Computed values

r2SCAN+rVV10 predicts that glassy Bi–Ge–Te–O (15.8 at.% Bi, 1.8 at.% Ge, 18.3 at.% Te and 64 at.% O) (remark: a learned potential made the glass; this method failed its lab check; its conductivities tend to be low) has a vibrational thermal conductivity at 100 K in the Allen–Feldman model of 0.278 W/mK, a vibrational thermal conductivity at 150 K in the Allen–Feldman model of 0.351 W/mK, a vibrational thermal conductivity at 200 K in the Allen–Feldman model of 0.402 W/mK, a vibrational thermal conductivity at 250 K in the Allen–Feldman model of 0.438 W/mK, a vibrational thermal conductivity at 400 K in the Allen–Feldman model of 0.497 W/mK and a vibrational thermal conductivity at 500 K in the Allen–Feldman model of 0.515 W/mK.
r²SCAN gives glassy Si–Mg–O–N (34.6 at.% Si, 7.6 at.% Mg, 19.6 at.% O and 38.1 at.% N) (remark: a learned potential made the glass) a static dielectric constant of 8.539.
r²SCAN predicts that glassy Zn–Sn–Mg–O (16.9 at.% Zn, 13.4 at.% Sn, 13 at.% Mg and 56.7 at.% O) (remark: a learned potential made the glass) has a static dielectric constant of 13.190.
HSE06 predicts that N in an interstitial position in glassy GeO2 (remark: this method missed its lab check; a learned potential made the glass; often inside a band) has a standard deviation of the site distribution of vertical levels for the 0 to -1 transition, referenced to the valence band top of 0.32 eV.
r2SCAN+rVV10 predicts that glassy GaGeAsSe (atomic ratio Ga:Ge:As:Se = 12:26:31:31) (remark: a learned potential made the glass) has a mass density of 4.82 g/cm^3.
r2SCAN+rVV10 predicts that amorphous Si50La39Zr11 oxide (remark: a learned potential made the glass) has a κ_min (Cahill-Pohl, 300 K) of 0.85 W/mK, a high-temperature k_min from the Cahill model of 0.93 W/mK, a longitudinal sound velocity v_l of 4.78 km/s and a v_T of 2.54 km/s.
r2SCAN+rVV10 predicts that glassy Si–Sr–O–N (27.3 at.% Si, 11.7 at.% Sr, 50 at.% O and 11 at.% N) (remark: a learned potential made the glass; this method failed its lab check; its conductivities tend to be low) has an Allen-Feldman thermal conductivity at 300 K of 0.717 W/mK and a thermal diffusivity a (T = 300 K) of 0.378 mm²/s.
HSE06 gives a substitutional Ge impurity at the Al site in glassy LaAlO3 (mean across sites) (remark: this method failed its lab check; a learned potential made the glass) a charge-state transition level (+1/0) referenced to the VBM of 4.43 eV, a donor ionization energy (+1/0) of 0.84 eV, an acceptor ionization energy (0/-1) of 2.78 eV, a charge-state transition level (0/-1) under the CBM of 2.49 eV, a charge-state transition level (+1/-1) referenced to the VBM of 3.61 eV and a charge-state transition level (+1/-1) under the CBM of 1.66 eV.